Formula & Symmetry & Theory & Remark & Magnetic moment [μB/atom] \\
\hline
hexagonal SnY3N & P6_3/mmc & DFT-r2SCAN & - & 0.28 \\
monoclinic Nb5CrAsTe7 & Pm & DFT-r2SCAN & the magnetic order is undecided & 0.00 \\
monoclinic CdGeO3 (cadmium metagermanate) & C2/c & DFT-HSE06 & - & 0.00 \\
monoclinic MgKTeCl & P2_1/c & r2SCAN+rVV10 & - & 0.00 \\
monoclinic Sc31AuSe32S16 & C2/m & r2SCANh & - & 0.00 \\
monoclinic BPS4 (boron thiophosphate) & P2_1 & r2SCAN+rVV10 & - & 0.00 \\
RbMnZnAs2 & P42/mmc & DFT-r2SCAN & - & 0.80 \\
cubic ZrAl2 (zirconium dialuminide) & Fd-3m & DFT-r2SCAN & - & 0.00 \\
trigonal Al8P6Te3 & P3m1 & DFT-r2SCAN & - & 0.00 \\
tetragonal Sc4Se5 & I4/m & DFT-r2SCAN & - & 0.00 \\
rhombohedral Ba8Ta16PoO87P16 & R3 & DFT-r2SCAN & - & 0.00 \\
rhombohedral CuTi32C28 & R32 & DFT-r2SCAN & - & 0.00 \\
hexagonal Ta3CoSe6 & P6_322 & DFT-r2SCAN & - & 0.00 \\
hexagonal HfCs2O3 & P6_3/mcm & DFT-HSE06 & - & 0.00 \\
monoclinic Ti4Rb5O6F9 & Cm & DFT-HSE06 & - & 0.00 \\
trigonal Al4Nb4Si7C14 & P3m1 & DFT-r2SCAN & - & 0.00 \\